Calculated properties

SiO2 (space group I-42d)
functional: GW (G0W0 from r2SCAN)
calculated E_gap: 9.80 eV
measured: SiO2 (quartz, P3121): band gap 9.0 eV (approximate)

As₄Ge₂Si (space group I4̄, no. 82)
functional: G0W0 with spin-orbit coupling
calculated E_gap: 0.47 eV